Ti₄Al₂Bi [No. 129] / DFT (r2SCAN) / bulk elastic modulus: 103 GPa
Ca₄Al₆O₁₃ [No. 217] / a learned potential, on slabs that it relaxed and DFT didn't / ⟨γ⟩_Wulff (MLIP-relaxed slabs, not DFT-relaxed): 1.56 J/m² / area fraction of the dominant facet family in the Wulff shape (MLIP-relaxed slabs, no DFT relaxation): 51 % / equilibrium crystal shape (ECS) flatness (slabs relaxed by ML potential, not DFT): 1 / Wulff shape elongation (MLIP-relaxed slabs, no DFT relaxation): 1 / Wulff shape sphericity (MLIP-relaxed slabs, no DFT relaxation): 0.98
Hf₄Zr₁₆O₃₇S [No. 1] / DFT (r2SCAN) / shear modulus: 79 GPa / modulus of elasticity: 207 GPa
Ta₈PdCu [No. 166] / r²SCAN+rVV10 / net magnetic moment μ: 0.0 Bohr magnetons per atom